2×1-reconstructed clean Si(001), reaction SiH3CH3(g) → SiH2CH3* + H* (dissociative adsorption) at the two atoms of one dimer (bare Si and bare Si), 2.36 nm² cell by transition-state theory on HSE06-D3(BJ)//r2SCAN+rVV10 (remark: r2SCAN+rVV10 missed its lab check on barriers) → log10 of the rate coefficient in s⁻¹ for crossing the barrier out of the adsorbed state at 800 °C 10.7, log10 of the rate coefficient in s⁻¹ for crossing the barrier out of the adsorbed state at 1000 °C 11.0
Ge-I, point defect Geᵢ, at the measured lattice, charge +1, spin 1/2, about Cs symmetry, nucleus: Ge with 5 Ge at 2.41 to 2.82 Å, 5.13 Å from the atom with the most spin by PBEsol on HSE06 geometries (remark: this charge is never the stable one) → spin density integrated over the atom's Voronoi cell 0.041 electrons